Simulation summary

Compound, Symmetry, Functional, Heat of formation [eV/atom]
rhombohedral sodium chromium tantalum selenide Na₃Cr₃TaSe₈, "R3̄m, rhombohedral", DFT-r2SCAN, -1.03
orthorhombic strontium nickel arsenide SrNi₄As₂, "Cmmm, orthorhombic", DFT-r2SCAN, -0.46
trigonal Ta₃TeBr₄Cl₃, "P3m1, trigonal", r²SCAN+rVV10, -1.18
BaCa2Ge4, Immm, DFT-r2SCAN, -0.66
orthorhombic sodium uranium neptunium sulfide NaUNpS₄, "Imma, orthorhombic", r²SCAN+rVV10, -1.80
monoclinic TmYO₂(OH)₂, "Pm, monoclinic", DFT-r2SCAN, -2.90
cubic CaYPt₄ intermetallic, "F4̄3m, cubic", DFT-r2SCAN, -1.10
Sr2Mn12P7, P-6, DFT-r2SCAN, -0.64
monoclinic Y₆C₃OS₂, "C2/m, monoclinic", DFT-r2SCAN, -1.61
monoclinic thallium cadmium neptunium chloride Tl₂CdNpCl₈, "P2/m, monoclinic", r²SCAN+rVV10, -1.64
orthorhombic TaNb₅W₆ intermetallic, "Immm, orthorhombic", DFT-r2SCAN, -0.04
trigonal rubidium calcium ruthenium oxide RbCaRu₂O₈, "P3̄m1, trigonal", DFT-r2SCAN, -1.46
trigonal Mg₆Pd₂Cu intermetallic, "P3̄m1, trigonal", DFT-r2SCAN, -0.34
trigonal YAgGa₂Al₂ intermetallic, "P3̄m1, trigonal", DFT-r2SCAN, -0.34
orthorhombic Ca₂Rh₃Bi₄ intermetallic, "Fmmm, orthorhombic", DFT-r2SCAN, -0.45
Cs4La3NpS8, R-3m, r²SCAN+rVV10, -2.13
rhombohedral potassium thallium vanadium bromide K₃Tl₃VBr₈, "R3̄m, rhombohedral", r²SCAN+U+rVV10, -1.37
rhombohedral ordered Bi₂Te₁.₅S₁.₅, "R3m, rhombohedral", r²SCAN+rVV10, -0.35
orthorhombic Ti₆VRh₅ intermetallic, "Cmmm, orthorhombic", DFT-r2SCAN, -0.73
tetragonal Pt₂MnGa, -, DFT-r2SCAN, -0.70
monoclinic potassium iron palladium chloride KFe₂PdCl₈, "C2/m, monoclinic", r²SCAN+U+rVV10, -1.11
hexagonal HfRhSn intermetallic, "P6̄2m, hexagonal", DFT-r2SCAN, -0.76
orthorhombic ordered ZrGe₀.₅Si₀.₅, "Amm2, orthorhombic", DFT-r2SCAN, -0.91
tetragonal titanium niobium copper silicide TiNbCu₂Si₄, "P4mm, tetragonal", DFT-r2SCAN, -0.45
Y2AuIn, Fm-3m, DFT-r2SCAN, -0.73
monoclinic potassium plutonium zirconium telluride K₂PuZrTe₄, "P2/m, monoclinic", r²SCAN+rVV10, -1.30
tetragonal Ta₄Nb₄Tc intermetallic, "I4/mmm, tetragonal", DFT-r2SCAN, -0.14
rhombohedral cesium rubidium cadmium phosphide Cs₂Rb₂CdP₂, "R3̄m, rhombohedral", r²SCAN+rVV10, -0.44
trigonal EuPdSbO₆, "P3̄1c, trigonal", DFT-r2SCAN, -1.71
Rb6I5Cl, C2/m, r²SCAN+rVV10, -1.79
TiTaPdAu, P4mm, DFT-r2SCAN, -0.43
tetragonal Sr₂Rh₃PdGa₄ intermetallic, "P4̄m2, tetragonal", DFT-r2SCAN, -0.74